Calculated properties

Task: estimate the rev-vdW-DF2 result for MeSO3H adsorbed on bare Ru(0001) (coverage 0.99 per nm², reacted: split into CH3SO2 (on Ru) and OH (on Ru), 1 S-O bond opened) (remark: the same calculation in r2SCAN+rVV10 missed its lab check; other products may be lower).
Answer: reactive adsorption energy from the gas (negative if exothermic) -2.93 eV

Q: What does rev-vdW-DF2//r2SCAN+rVV10 give for the SiF₄/monoclinic HfO₂(-111) adsorption system, bare surface (coverage 0.76 per nm², reacted: split into SiF3 (on Hf and O) and F (on Hf), 1 Si-F bond opened) (remark: not checked against measurements; other products may be lower)?
A: The reactive adsorption energy from the gas (negative if exothermic) is -1.98 eV.

Task: estimate the HSE06-D3//r2SCAN+rVV10 result for Hf(MeCp)2Me(OMe) adsorbed on bare Cu2O(111) (coverage 0.81 per nm², reacted: split into HfC13H17O (on O) and CH3 (on Cu), 1 Hf-C bond opened) (remark: not checked against measurements; other products may be lower).
Answer: reactive adsorption energy from the gas (negative if exothermic) -3.10 eV

Task: estimate the vdW-DF2 result for SiH3(NEt2) adsorbed on bare RuAl(110) (coverage 1.00 per nm², reacted: split into SiC4H11N (on Al and Ru) and 2 × H (on Ru), 2 Si-H bonds opened) (remark: the same calculation in r2SCAN+rVV10 missed its lab check; other products may be lower).
Answer: reactive adsorption energy from the gas (negative if exothermic) -2.04 eV

Task: estimate the HSE06-D3//r2SCAN+rVV10 result for F2 adsorbed on bare monoclinic ZrO2(-111) (coverage 0.75 per nm², reacted: split into 2 × F (on Zr), 1 F-F bond opened) (remark: not checked against measurements).
Answer: reactive adsorption energy from the gas (negative if exothermic) -4.04 eV

Task: estimate the ωB97M-V//r2SCAN+rVV10 result for Hf(NEtMe)4 adsorbed on amorphous Al2O3 with 7.2 OH per nm² (coverage 0.45 per nm², reacted: HfC12H33N4 (with H from the surface, on O)) (remark: not checked against measurements; one small patch, and a learned potential made the glass; the surface is metastable, as it has a lower form; other products may be lower).
Answer: reactive adsorption energy from the gas (negative if exothermic) -2.69 eV

Task: estimate the r2SCAN+rVV10 result for HNEt2 adsorbed on hydroxylated anatase TiO2(001), with 4.7 terminal OH per nm² (coverage 0.78 per nm², reacted: C4H12N (with H from the surface, unbound)) (remark: not checked against measurements; the real surface's reconstruction is left out; other products may be lower).
Answer: reactive adsorption energy from the gas (negative if exothermic) -1.43 eV

Q: What does ωB97M-V//r2SCAN+rVV10 give for HfCp(NMe2)3 adsorbed on β-Si3N4(0001) with 6.0 OH and 6.0 NH per nm² (coverage 0.67 per nm², reacted: HfC11H24N3 (with H from the surface, on O)) (remark: not checked against measurements; the surface is metastable, as it has a lower form; other products may be lower)?
A: The reactive adsorption energy from the gas (negative if exothermic) is -1.67 eV.